DFT results

Q: What does r2SCAN give for Ba2Pd5Au12 (R-3m)?
A: The heat of formation is -0.37 eV per atom.

Q: What does r2SCAN give for Co4AlS8 (F-43m)?
A: The interband contribution to ε2 at 0.5 eV is 11, the interband contribution to ε2 at 0.75 eV is 4.0, the interband contribution to ε2 at 1 eV is 2.8, the interband contribution to ε2 at 1.25 eV is 3.1, the interband contribution to ε2 at 1.5 eV is 9.1 and the interband contribution to ε2 at 2 eV is 15.